Simulation summary

- ZrSe$_{5}$ (space group #63): r2SCAN+rVV10 density 5.11 g/cm³, energy above competing phases 37 meV/atom, cohesive energy 4.04 eV/atom, states at Fermi level 0.01 per eV per atom